Simulation summary

A-La2O3, N at the O position complexed with F at the O position, q = -2, at one 6-coordinate O site and one 4-coordinate O site, point group C1 by r²SCAN -> mean distance from N to 2 La neighbours (for the defect's N, 70-site cell, one k-point) 2.290 Å, mean distance from F to 3 La neighbours (for the defect's F, 70-site cell, one k-point) 2.741 Å, net spin moment 0 μB